First-principles data

| crystal | space group | theory | remark | result |
|---|---|---|---|---|
| K2MgCoH6 | P-3m1 | PET-OMat-S (machine-learned potential) | - | elastic constant C44 9.26 GPa; Poisson's ratio (Hill average) 0.189; longitudinal speed of sound in a polycrystal 4.421 km/s; transverse speed of sound in a polycrystal 2.739 km/s; elastic Debye temperature 369.2 K |
| MgBePb2P4 | I-4 | SevenNet-0 (machine-learned potential) | - | elastic constant C44 15.71 GPa; highest zone-centre vibration of the computed cell 490.4 cm⁻¹; Poisson's ratio (Hill average) 0.409; longitudinal speed of sound in a polycrystal 3.689 km/s; transverse speed of sound in a polycrystal 1.445 km/s; elastic Debye temperature 167.8 K |
| Sr3NiAl3Ge2 | P-62m | MACE-MPA-0 (machine-learned potential) | - | elastic constant C44 46.33 GPa; Poisson's ratio (Hill average) 0.253 |
| Ti7Ni6 | R-3m | MEAM (force field) | - | elastic constant C44 26.41 GPa; Poisson's ratio (Hill average) 0.352; longitudinal speed of sound in a polycrystal 5.606 km/s; transverse speed of sound in a polycrystal 2.680 km/s; elastic Debye temperature 371.7 K |
| Ge3Te4 | R-3m | DFT-LDA | - | elastic constant C44 11.08 GPa; Poisson's ratio (Hill average) 0.360 |
| IrRh2Co4Ni | I4/mmm | MACE-MPA-0 (machine-learned potential) | - | elastic constant C44 156.4 GPa; highest zone-centre vibration of the computed cell 240.9 cm⁻¹; energy of mixing from IrRh2Ni5 and IrRh2Co5 in the I4/mmm structure -6.920 meV/atom; Poisson's ratio (Hill average) 0.270; longitudinal speed of sound in a polycrystal 5.925 km/s; transverse speed of sound in a polycrystal 3.328 km/s |
| Hf2ZrNbN3 | R3m | PET-OMat-S (machine-learned potential) | doubtful: the cell is unstable against strain in DFT | elastic constant C44 63.10 GPa; Poisson's ratio (Hill average) 0.314; longitudinal speed of sound in a polycrystal 5.534 km/s; transverse speed of sound in a polycrystal 2.883 km/s; elastic Debye temperature 405.8 K |
| Co5Cu | P-6m2 | MACE-MPA-0 (machine-learned potential) | - | elastic constant C44 64.87 GPa; Poisson's ratio (Hill average) 0.309; longitudinal speed of sound in a polycrystal 5.689 km/s; transverse speed of sound in a polycrystal 2.992 km/s; elastic Debye temperature 447.0 K |
| InB3N4 | P3m1 | MACE-MPA-0 (machine-learned potential) | doubtful: it relaxed to a cell whose proportions differ from the given one's by over 8% | elastic constant C44 73.06 GPa; Poisson's ratio (Hill average) 0.275; longitudinal speed of sound in a polycrystal 8.440 km/s; transverse speed of sound in a polycrystal 4.705 km/s; elastic Debye temperature 776.5 K |
| CoPt3 | P4/mmm | MEAM (force field) | - | elastic constant C44 104.4 GPa; Poisson's ratio (Hill average) 0.363; longitudinal speed of sound in a polycrystal 4.379 km/s; transverse speed of sound in a polycrystal 2.030 km/s; elastic Debye temperature 280.6 K |
| HgZn3SeTe3 | R3m | PET-OMat-S (machine-learned potential) | - | elastic constant C44 16.26 GPa; Poisson's ratio (Hill average) 0.307 |
| Ta4SnC2As | P-6m2 | PET-MAD-S 1.6 (machine-learned potential) | - | elastic constant C44 94.13 GPa; Poisson's ratio (Hill average) 0.298; longitudinal speed of sound in a polycrystal 4.594 km/s; transverse speed of sound in a polycrystal 2.465 km/s; elastic Debye temperature 332.1 K |
| Mn4AlSnC2 | P-6m2 | SevenNet-0 (machine-learned potential) | not the ground state | elastic constant C44 31.49 GPa; Poisson's ratio (Hill average) 0.412; longitudinal speed of sound in a polycrystal 5.844 km/s; transverse speed of sound in a polycrystal 2.264 km/s; elastic Debye temperature 334.9 K |
| Pt4CuAg3Bi8 | P-3m1 | PET-MAD-S 1.6 (machine-learned potential) | - | elastic constant C44 18.56 GPa; highest zone-centre vibration of the computed cell 171.4 cm⁻¹; energy of mixing from PtAgBi2 and PtCuBi2 in the P-3m1 structure 11.05 meV/atom; Poisson's ratio (Hill average) 0.359; longitudinal speed of sound in a polycrystal 2.872 km/s; transverse speed of sound in a polycrystal 1.346 km/s |
| Nb2FeNiSn2 | I-42d | HSE06 hybrid DFT | - | elastic constant C44 72.14 GPa; Poisson's ratio (Hill average) 0.289; longitudinal speed of sound in a polycrystal 5.737 km/s; transverse speed of sound in a polycrystal 3.122 km/s; elastic Debye temperature 401.0 K |
| Mg2InN | R-3m | PET-OMat-S (machine-learned potential) | - | elastic constant C44 9.47 GPa; Poisson's ratio (Hill average) 0.292 |
| CaCu2Zn2 | I4/mmm | SevenNet-0 (machine-learned potential) | - | elastic constant C44 15.57 GPa; Poisson's ratio (Hill average) 0.388; longitudinal speed of sound in a polycrystal 3.804 km/s; transverse speed of sound in a polycrystal 1.625 km/s; elastic Debye temperature 209.0 K |
| Ti2MoCu | P4/mmm | EAM (force field) | doubtful: it relaxed to a cell whose proportions differ from the given one's by over 8% | elastic constant C44 83.64 GPa; Poisson's ratio (Hill average) 0.308; longitudinal speed of sound in a polycrystal 5.633 km/s; transverse speed of sound in a polycrystal 2.968 km/s; elastic Debye temperature 394.0 K |
| ZrCuAl | P-62m | PET-OMat-S (machine-learned potential) | - | elastic constant C44 92.98 GPa; Poisson's ratio (Hill average) 0.284; longitudinal speed of sound in a polycrystal 5.673 km/s; transverse speed of sound in a polycrystal 3.114 km/s; elastic Debye temperature 404.5 K |
| Y5Ag | P4/mmm | PET-MAD-S 1.6 (machine-learned potential) | - | elastic constant C44 28.07 GPa; Poisson's ratio (Hill average) 0.293; longitudinal speed of sound in a polycrystal 3.707 km/s; transverse speed of sound in a polycrystal 2.007 km/s; elastic Debye temperature 214.2 K |
| Li2MgCdAs2 | P-4m2 | DFT (PBEsol) | - | elastic constant C44 36.86 GPa; Poisson's ratio (Hill average) 0.221; longitudinal speed of sound in a polycrystal 4.813 km/s; transverse speed of sound in a polycrystal 2.881 km/s; elastic Debye temperature 350.8 K |
| AuAlTe2 | I-42d | DFT (PBEsol) | - | elastic constant C44 26.93 GPa; Poisson's ratio (Hill average) 0.344; longitudinal speed of sound in a polycrystal 3.519 km/s; transverse speed of sound in a polycrystal 1.717 km/s; elastic Debye temperature 185.9 K |
| Zr6GeSb2 | P-62m | PET-OMAD-S (machine-learned potential) | - | elastic constant C44 64.23 GPa; Poisson's ratio (Hill average) 0.304; longitudinal speed of sound in a polycrystal 4.828 km/s; transverse speed of sound in a polycrystal 2.562 km/s; elastic Debye temperature 308.0 K |
| HfNb2WN4 | P-6m2 | PET-OMat-S (machine-learned potential) | - | elastic constant C44 162.8 GPa; Poisson's ratio (Hill average) 0.285; longitudinal speed of sound in a polycrystal 6.817 km/s; transverse speed of sound in a polycrystal 3.738 km/s; elastic Debye temperature 559.5 K |
| Rb2NiCl5 | I4mm | r2SCAN meta-GGA | - | elastic constant C44 9.29 GPa; largest spin moment on one atom 0.838 μB; Poisson's ratio (Hill average) 0.287; longitudinal speed of sound in a polycrystal 2.938 km/s; transverse speed of sound in a polycrystal 1.606 km/s; elastic Debye temperature 172.9 K |
| ordered Hf0.5Ti1.5Cu | P4mm | MACE-MPA-0 (machine-learned potential) | - | elastic constant C44 83.30 GPa; Poisson's ratio (Hill average) 0.317; longitudinal speed of sound in a polycrystal 5.046 km/s; transverse speed of sound in a polycrystal 2.613 km/s; elastic Debye temperature 344.3 K |
| Ga2CrAlO6 | R3 | SevenNet-l3i5 (machine-learned potential) | - | elastic constant C44 90.24 GPa; highest zone-centre vibration of the computed cell 659.2 cm⁻¹; Poisson's ratio (Hill average) 0.296; longitudinal speed of sound in a polycrystal 7.871 km/s; transverse speed of sound in a polycrystal 4.235 km/s; elastic Debye temperature 658.6 K |
| NbCo4Al5 | P4/mmm | MACE-MPA-0 (machine-learned potential) | - | elastic constant C44 137.4 GPa; Poisson's ratio (Hill average) 0.267; longitudinal speed of sound in a polycrystal 7.269 km/s; transverse speed of sound in a polycrystal 4.097 km/s; elastic Debye temperature 583.8 K |
| ScFeAl2 | P4/mmm | PET-OMat-S (machine-learned potential) | doubtful: it relaxed to a cell whose proportions differ from the given one's by over 8% | elastic constant C44 88.16 GPa; Poisson's ratio (Hill average) 0.229; longitudinal speed of sound in a polycrystal 6.809 km/s; transverse speed of sound in a polycrystal 4.038 km/s; elastic Debye temperature 534.7 K |
| InMnVF6 | P312 | PET-OMat-S (machine-learned potential) | - | elastic constant C44 12.09 GPa; Poisson's ratio (Hill average) 0.312; longitudinal speed of sound in a polycrystal 3.693 km/s; transverse speed of sound in a polycrystal 1.929 km/s; elastic Debye temperature 246.7 K |
| YTi2Ni9 | R-3m | SevenNet-l3i5 (machine-learned potential) | - | elastic constant C44 59.38 GPa; highest zone-centre vibration of the computed cell 362.4 cm⁻¹; Poisson's ratio (Hill average) 0.333; longitudinal speed of sound in a polycrystal 5.930 km/s; transverse speed of sound in a polycrystal 2.968 km/s; elastic Debye temperature 422.9 K |
| YPt3As | I4mm | MACE-MPA-0 (machine-learned potential) | - | elastic constant C44 27.48 GPa; Poisson's ratio (Hill average) 0.404; longitudinal speed of sound in a polycrystal 3.599 km/s; transverse speed of sound in a polycrystal 1.442 km/s; elastic Debye temperature 183.2 K |